Computed values

According to GGA-PBE, CrFeO3 (space group R-3, No. 148) has an atomic volume of 10.0 Å^3/atom.
According to GGA-PBE, KLiTa2O6 (space group R3) (-0.75% biaxial strain in the (0001) plane) has a theoretical minimum vertical band gap of 3.025 eV.